DFT results

reaction Ru(CH2CHCHCH2)(PhEt)* → Ru(cyclo[C(CHCH3)CHCHCHCHCH])(CH2CHCHCH2)* + H* on Ru(0001) precovered with 0.6 PhEt per nm², 1.59 nm² cell, PhEt: ethylbenzene; harmonic transition-state theory on r²SCAN+rVV10//rev-vdW-DF2 (remark: the same calculation in rev-vdW-DF2 missed its lab check on clean surfaces' barriers; a bond is so stretched that an adsorbate may be little more than its pieces; the barrier may be far too high, as the path may not begin at the reactant's lowest pose; may be too fast, as any rise to the separated fragments isn't counted); log10 of the rate constant of the forward reaction in s⁻¹ at 200 °C: 8.4; log10 of the rate constant of the forward reaction in s⁻¹ at 300 °C: 9.1; log10 of the rate constant of the forward reaction in s⁻¹ at 400 °C: 9.6